Simulation summary

Compound, Space group, Case, Method, Result
VNbO4, P-421m, -, DFT (r2SCAN), lattice constant a 4.680 Å; lattice constant c 6.035 Å; density 5.223 g/cm³; mean distance to the nearest neighbour 1.962 Å; shortest distance between two atoms 1.938 Å
zirconium tin sulfide (ZrSnS4), No. 8, "two-dimensional crystal, 1 layer", rVV10, electron affinity 6.5 eV
Sc3HfZr2Ir6 intermetallic, No. 65, -, DFT (PBEsol), formation energy -0.9 eV per atom
ScO (scandium(II) oxide), No. 166, "(11-20) surface, 4.9 Å film", N12, work function 2.7 eV